{"compound": "TaNbCrRu", "space_group": "P4mm", "system": "(110) surface, 6.6 Å film", "method": "r2SCAN meta-GGA", "average nearest-neighbor distance ⟨d_NN⟩ [Å]": 2.640, "slab thickness d between the centres of the outermost atoms [Å]": 4.580, "shortest nearest-neighbor distance [Å]": 2.569}
{"compound": "BaTiPt", "space_group": "P4/nmm", "system": "substitutional Ni impurity at the Pt site, 1/8 substitution", "method": "DFT (PBEsol)", "remark": "doubtful: it relaxed to a cell whose proportions differ from the given one's by over 8%", "DOS within ~0.4 eV of E_F [states/eV per atom]": 1.070}
{"compound": "Rh7Ga", "space_group": "Fm-3m", "method": "r²SCAN+SOC", "DOS within ~0.4 eV of E_F [states/eV per atom]": 0.990}
{"compound": "Zn2HfO4", "space_group": "Pbam", "system": "(010) surface, 9.6 Å film", "method": "r²SCAN+rVV10", "E_vac − E_CBM [eV]": 2.83}
{"compound": "Y2V2O7", "space_group": "C2/m", "system": "substitutional S impurity at the O site (site 3 of 3), 1/21 substitution", "method": "r²SCAN0", "computed energy gap between occupied and unoccupied states [eV]": 2.338, "net magnetic moment of the simulation cell (spin only) [Bohr magnetons]": 6, "maximum local spin moment [Bohr magnetons]": 1.462}
{"compound": "Sc5GeSe5", "space_group": "C2/m", "method": "DFT (PBEsol)", "remark": "without LO-TO splitting", "highest optical phonon frequency at Γ [cm^-1]": 264}
{"compound": "AgCuHgGeSe4", "space_group": "I-4", "system": "neutral Ag-on-Ge antisite, supercell size: 32 atoms, reference: pure elements", "method": "HSE06 hybrid DFT", "remark": "doubtful: it includes the strain energy of another functional's geometry", "formation energy E_f [eV]": 2.77}
{"compound": "WMo2Se3Te3", "space_group": "Cm", "method": "HSE06+D3", "average layer spacing d_avg [Å]": 6.917}
{"compound": "Zn2Si2As3P", "space_group": "C2", "method": "DFT (PBEsol)", "P–neighbour distance averaged over the 4 closest atoms [Å]": 2.311, "As–neighbour distance averaged over the 4 closest atoms [Å]": 2.401}
{"compound": "Hf3Ge2", "space_group": "P4/mbm", "system": "substitutional Ti impurity at the Ge site, 1/12 substitution", "method": "OFR2", "DOS within ~0.4 eV of E_F [states/eV per atom]": 0.660}
{"compound": "AgCu2BiF8", "space_group": "I-4", "system": "neutral Ag-on-Cu antisite (site 2 of 2), periodic cell with 24 atoms", "method": "MS1", "remark": "doubtful: the run may have ended in a false, metastable or unconverged electronic or spin state", "computed widest DOS gap near the Fermi level E_F [eV]": 2.247, "computed energy gap between occupied and unoccupied states [eV]": 0.000}
{"compound": "Pb7S2Se5", "space_group": "C2/m", "system": "neutral Se vacancy (site 1 of 3), 42-atom cell", "method": "HSE06 hybrid DFT", "computed widest DOS gap near the Fermi level E_F [eV]": 0.537, "computed energy gap between occupied and unoccupied states [eV]": 0.537}
{"compound": "Ti6VSb2", "space_group": "P-62m", "system": "neutral vanadium-on-Sb antisite, periodic cell with 27 atoms", "method": "HSE12", "DOS within ~0.4 eV of E_F [states/eV per atom]": 0.582}
{"compound": "Ti4MoC4", "space_group": "I4/m", "system": "(001) surface, 4.3 Å film", "method": "r2SCAN meta-GGA", "average nearest-neighbor distance ⟨d_NN⟩ [Å]": 2.069, "slab thickness d between the centres of the outermost atoms [Å]": 2.269, "shortest nearest-neighbor distance [Å]": 2.056}
{"compound": "In3GaAl3N7", "space_group": "R3m", "system": "neutral vacancy on the In sublattice (site 3 of 3), supercell size: 42 atoms, reference: pure elements", "method": "r²SCAN+D4", "formation energy E_f [eV]": 5.92}
{"compound": "Ga", "system": "(010) film, thickness: approx. 12 Å", "method": "r2SCAN meta-GGA", "remark": "doubtful", "DOS within ~0.2 eV of E_F [states/eV per atom]": 0.382}
{"compound": "CsIn3", "space_group": "F222", "system": "substitutional Ga impurity at the In site (6-fold site), 1/18 substitution", "method": "HSE06 hybrid DFT", "computed energy gap between occupied and unoccupied states [eV]": 0.189}
{"compound": "Ti2As", "space_group": "Pnma", "system": "(001) surface, d_slab = 16.3 Å", "method": "r2SCAN meta-GGA", "computed band gap E_g [eV]": 0.00}
{"compound": "MgScNO", "space_group": "P4/mmm", "system": "substitutional Y impurity at the Sc site, 1/8 substitution", "method": "r2SCAN meta-GGA", "length of lattice vector a [Å]": 3.146, "c [Å]": 4.388, "mean distance between the dopant and its 6 nearest neighbours [Å]": 2.278, "relative change in mean atomic volume [%]": 2.399}
{"compound": "Ca4MgIn3", "space_group": "R-3m", "system": "Sn substituting for In (14-fold site), 1 in 12", "method": "r2SCAN meta-GGA", "length of lattice vector a [Å]": 5.443, "c [Å]": 26.79, "mean distance between the dopant and its 14 nearest neighbours [Å]": 3.581, "relative change in mean atomic volume [%]": -0.347}
{"compound": "Cd3Zn2S3Te2", "space_group": "I-4m2", "method": "N12", "remark": "doubtful: it includes the strain energy of another functional's geometry", "formation energy per atom [eV atom⁻¹]": -0.47}
{"compound": "ordered Cd0.5Zn0.5S", "space_group": "Cm", "method": "r²SCAN+D4", "formation energy per atom [eV atom⁻¹]": -0.94}
{"compound": "YPd2Zn4", "space_group": "P42/mnm", "system": "neutral vacancy on the Pd sublattice, periodic cell with 28 atoms", "method": "r2SCAN meta-GGA", "average outward displacement of the defect's nearest neighbors [Å]": -0.051, "displacement d_max of the most displaced host atom [Å]": 0.163}
{"compound": "RbCuFCl2", "space_group": "I4/mcm", "system": "(100) surface, d_slab = 10.9 Å", "method": "HSE12s", "remark": "doubtful: it includes the strain energy of another functional's geometry", "specific surface energy [J m-2]": 0.17}
{"compound": "ordered Ga0.75Al0.25P", "space_group": "C2221", "system": "substitutional In impurity at the Al site, 1/8 substitution", "method": "HSE06 hybrid DFT", "ΔE_sub [eV]": 0.96}
{"compound": "Ga2Al2AsSb3", "space_group": "Pm", "system": "substitutional Te impurity at the As site (next to 1 Al and 3 Ga), 1/4 substitution", "method": "r2SCAN meta-GGA", "length of lattice vector a [Å]": 8.732, "b-axis lattice constant [Å]": 4.303, "c [Å]": 11.99, "mean distance between the dopant and its 4 nearest neighbours [Å]": 2.761, "relative change in mean atomic volume [%]": 2.305}
{"compound": "stibnite (Sb2S3)", "system": "substitutional Mn impurity at the Sb site (5-fold site), 1/16 substitution", "method": "vdW-DF-cx", "net magnetic moment of the simulation cell (spin only) [Bohr magnetons]": 4, "maximum local spin moment [Bohr magnetons]": 3.525}
{"compound": "ordered Mg0.5Zn0.5O", "space_group": "P3m1", "method": "r2SCAN meta-GGA", "length of lattice vector a [Å]": 3.260, "c [Å]": 15.42}
{"compound": "Zn2ZrF8", "space_group": "C2/m", "system": "(110) surface, d_slab = 11.2 Å", "method": "r2SCAN meta-GGA", "ionization potential [eV]": 9.04}
{"compound": "Sc12Te11BrS12", "space_group": "Imm2", "method": "MS0", "DOS within ~0.4 eV of E_F [states/eV per atom]": 0.261}
{"compound": "Ti4Ru5Al", "space_group": "P4/mmm", "system": "(101) surface, d_slab = 6.0 Å", "method": "r2SCAN meta-GGA", "specific surface energy [J m-2]": 3.05}
{"compound": "ordered Si0.5Sn0.5", "space_group": "Fmmm", "system": "(001) surface, 21.9 Å layer with hydrogen surface passivation", "method": "r²SCAN+SOC", "E_vac − E_CBM [eV]": 4.03}